1. RbGdCuS3 (Cmcm): r2SCAN+rVV10 avg. Bader vol. (Rb) 26.9 Å^3, avg. Bader vol. (Gd) 16.2 Å^3, avg. Bader vol. (Cu) 13.1 Å^3, avg. Bader vol. (S) 30.7 Å^3
2. BaSeO<sub>4</sub> (#88): r²SCAN avg. Bader vol. (Ba) 24.0 Å^3, avg. Bader vol. (Se) 8.0 Å^3, avg. Bader vol. (O) 15.9 Å^3
3. Zn<sub>7</sub>AuPt<sub>2</sub> (#156): r²SCAN avg. Bader vol. (Pt) 23.1 Å^3, avg. Bader vol. (Au) 22.7 Å^3, avg. Bader vol. (Zn) 13.4 Å^3
4. NiTbSi<sub>2</sub> (#63): r²SCAN avg. Bader vol. (Tb) 16.1 Å^3, avg. Bader vol. (Ni) 14.7 Å^3, avg. Bader vol. (Si) 16.9 Å^3
5. Ga<sub>9</sub>Pd<sub>2</sub>Sr<sub>3</sub> (#71): r²SCAN avg. Bader vol. (Sr) 18.1 Å^3, avg. Bader vol. (Pd) 21.9 Å^3, avg. Bader vol. (Ga) 20.4 Å^3
6. Fe<sub>2</sub>Sr<sub>3</sub>Ge<sub>3</sub>O<sub>12</sub> (#230): r2SCAN+U avg. Bader vol. (Sr) 15.4 Å^3, avg. Bader vol. (Fe) 7.8 Å^3, avg. Bader vol. (Ge) 8.1 Å^3, avg. Bader vol. (O) 13.9 Å^3
7. Al<sub>3</sub>Pd<sub>12</sub>V (#123): r²SCAN avg. Bader vol. (V) 9.9 Å^3, avg. Bader vol. (Pd) 16.7 Å^3, avg. Bader vol. (Al) 7.4 Å^3
8. MgHf8 (I4/mmm): r²SCAN avg. Bader vol. (Mg) 6.7 Å^3, avg. Bader vol. (Hf) 24.2 Å^3